Crystal; Symmetry; System; Method; Computed smallest direct gap [eV]
F₃Ge₃O₄Sb; #1; -; HSE06; 3.702
Ba₄Ge₃O₁₂Sn; #1; biaxially strained by +2% in the (001) plane, cell otherwise fixed; PBEsol; 2.900